Simulation summary

- one Hf atom on free-standing monolayer 1T-HfS2 with two S vacancies, one in each face and as close as they can be, at the transition state for passing through: r²SCAN+rVV10 perpendicular distance from the mid-plane of the sheet 1.20 angstrom, Bader charge of Hf 1.33 e, nearest-neighbor Hf–S distance 2.40 angstrom, shortest Hf–Hf interatomic distance 2.99 angstrom, energy cost of deforming the sheet 3.14 eV
- bare WC(0001), ending in W, ordered monolayer of the amine C12H27N (R-NH2 → RNH2*, R = dodecyl), 4.55 molecules per nm², 1 per cell: optB88-vdW on rev-vdW-DF2 geometries (remark: not checked against measurements) grafting energy per molecule from the vapour onto the ungrafted surface (favourable when negative) -2.46 eV
- 0.781 at.% Zn-substituted Ge (Fd-3m, impurity density 3.4×10²⁰ cm⁻³), periodic array of neutral dopants, at the undoped r2SCAN lattice, no spin-orbit coupling, conduction band edge taken at L: TASK on r²SCAN geometries (remark: not checked against measurements) energy shift upon doping of the lowest component of the split valence band maximum -0.549 eV, share of the valence-band-edge spectral weight in the lowest split level 10 %, energy shift upon doping of the second-lowest component of the split valence band maximum 0.141 eV, weight of the second-lowest split VBM level in the spectral function 89 %
- gas-phase dissociative ionization e⁻ + NbCl5(SMe2) → NbCl4(SMe2)⁺ + Cl + 2 e⁻: PBE0-D3(BJ)//ωB97X-D3(BJ) (remark: not checked against measurements) Eth (thermochemical, 0 K) 10.06 eV
- zinc-blende Si0.5Ge0.5 (F-43m), F(i)-Sn(Ge) pair, an ordered alloy, charge +1, C1 but nearly Cs symmetry: r2SCAN meta-GGA (remark: the defect has a further local mode, which wasn't calculated) bond length r(F–Si) at the defect centre (64-site cell, one-point Brillouin-zone sampling) 1.676 angstrom, total spin magnetic moment 0 μ_B
- Al(N(CH3)2)Cl adsorbed on Al/Cu-terminated θ-CuAl2(101): rev-vdW-DF2 shortest Al–Cu bond length between adsorbate and surface 2.37 angstrom, nearest-neighbour distance from adsorbate Al to surface Al 2.77 angstrom, shortest N–Al bond length between adsorbate and surface 2.02 angstrom, Al–N bond length in the adsorbate 1.97 angstrom, maximum C-N bond length within the adsorbate 1.50 angstrom, Al–Cl bond length in the adsorbate 2.15 angstrom
- Ga+Lu co-substituted rocksalt AlN (cation-site fractions: 4.17% Ga, 4.17% Lu), stress-free, one quasi-random Al44Ga2Lu2N48 cell: DFT (PBEsol) (remark: not checked against measurements) a lattice parameter 4.092 angstrom
- amorphous In-Ga-Zn oxide (In:Ga:Zn = 1:1:4), O atom (bonded to 1 In and 3 Zn; 3.00 Å from the defect) at an O vacancy holding two H (charge 0; as two H on metals; the missing O was bonded to 2 In and 2 Zn; nearest metals In at 2.0 Å, Zn at 2.1 Å, Zn at 2.2 Å, In at 2.9 Å and Ga at 3.1 Å): LAK on r²SCAN geometries (remark: such values missed their lab check; a learned potential made the glass) ¹⁷O quadrupolar coupling constant C_Q 1.76 MHz
- ordered Ga0.875Al0.125As (F-43m), Er(Al) defect, an ordered alloy: HSE06 hybrid DFT Er–As nearest-neighbour bond length for charge 0 2.69 angstrom, displacement of Er from the lattice site in charge state 0 0.11 angstrom
- Mg_2 on F-terminated TiN(111), F filling every site of the next N layer, lowest form found, unreacted with the surface: r²SCAN+rVV10 (remark: this method missed its lab check; an idealized termination) binding energy per atom relative to isolated adatoms (positive = bound) 0.32 eV, dissociation energy for loss of one atom as an isolated adatom 0.64 eV, formation energy per atom relative to the bulk metal 1.37 eV, Eb = (E_slab + n E_atom − E_cluster/slab)/n 0.45 eV
- amorphous InGaZnO4 of low density (5.53 g/cm³), O atom (bonded to 2 Ga and 1 Zn; 3.47 Å from the defect) at an O vacancy with one H 2.2 Å away (charge -1; as H on metal; the missing O was bonded to 2 In and 1 Ga; the metals nearest to the vacant site are In at 1.4 Å, In at 1.9 Å, Ga at 2.9 Å, Zn at 3.0 Å and Ga at 3.1 Å): r2SCAN meta-GGA (remark: such values missed their lab check; a learned potential made the glass; it may ionize in a larger cell; metals trap two of the electrons, and in HSE06 such forms are almost never as stable as charge +1) ¹⁷O quadrupolar coupling constant C_Q -5.01 MHz, EFG asymmetry parameter η 0.74
- elementary step HCl* → Cl* + H* on the Si-terminated TaSi2(10-12) surface bearing 5.2 pre-adsorbed Cl per nm², 1.53 nm² cell: harmonic transition-state theory on RPBE//rev-vdW-DF2 (remark: any barrier to entering the layer is left out) log10(reaction probability per collision from the gas) at 300 °C, site blocking by the layer ignored -5.3
- wurtzite AlN (P63mc), Ti(Al)-Si(Al) pair, charge -1, spin 3/2, about C1 symmetry, nucleus: Al with 4 N at 1.84 to 1.95 Å, 2.9 Å from the atom with the most spin: PBEsol on HSE06 geometries (remark: the isotropic part lacks core polarization) isotropic component of the aluminum-27 hyperfine interaction 3.54 MHz, axial part b of the aluminum-27 hyperfine interaction (A∥ = A_iso + 2b) 2.15 MHz
- Cu3Al (Pmmn), added Al atom, having taken the site of one Cu, which it pushed off, with the a axis shorter than b: r²SCAN + dilute-defect thermodynamics (remark: not checked against measurements; a host atom left its site as it relaxed; may not be converged with the cell's size; may depend on the cell's size) effective defect formation energy in the stoichiometric compound at low temperature 3.63 eV
- AlCl3 adsorbed on Al-terminated RuAl(100) precovered with 2.5 acac per nm², 1.61 nm² cell, acac: acetylacetonate: r²SCAN+rVV10//rev-vdW-DF2 (remark: the same calculation in rev-vdW-DF2 missed its lab check on clean surfaces; the clean surface's cell may differ in width; it binds differently on the clean surface) change in adsorbate binding energy from the clean surface (positive = weakened, negative = strengthened) -0.50 eV
- an SnS-type monolayer of Sn2SeTe (Sn and Se above, Sn and Te below), relaxed from a polar start: HSE06 on r²SCAN+rVV10 geometries (remark: not checked against measurements) in-plane P_2D 286 pC/m, voltage of the top-side vacuum with respect to the bottom-side vacuum 0.044 V, metal-ion effective charge averaged over its polar off-centering 5.2 e